Computed values

Cu3WO5 (Pc); r2SCAN+U (remark: the magnetic order is undecided); net magnetization 0.1 μB per atom
Ni2ThZr5 (P21/m, monoclinic); r2SCAN meta-GGA; heat of formation -0.2 eV/atom